First-principles data

Task: estimate the GGA-PBEsol result for tetragonal Hf2Ir2Co2InPb (P-4m2).
Answer: magnetization M 0.37 μB/atom